Calculated properties

## platinum at the coincidence-lattice interface of rhodium (111) with the oxygen-terminated (0001) face of α-quartz SiO2, 1 solute per 0.81 nm², 13:4 surface unit cell match, twist angle 13.9°, SiO2 strain -1.5% and -1.5%
RPBE results
remark: not checked against measurements; an idealized interface, with no sites tried inside the SiO2
min E_seg vs. substitutional solute in bulk Rh (E_seg < 0: segregation favored): -0.17 eV